Calculated properties

## cubic TiP2O7(100) surface (space group Pa-3, no. 205)
r2SCAN results
valence band maximum below the vacuum level: 9.0 eV